Calculated properties

Calculations on K2NaYBr6 [P21/c] with r²SCAN+rVV10 yield a volume of 31.9 Å³ per atom.
With r²SCAN+rVV10, we obtain for Na2PaNpTe4 [P2/m] a volume of 32.0 Å³ per atom.
With r2SCAN, we obtain for YHfCu6 [Pmm2] a volume of 15.0 Å³ per atom.
With r²SCAN+U, we obtain for Ra2UPuO6 [Fm-3m] a volume of 18.0 Å³ per atom.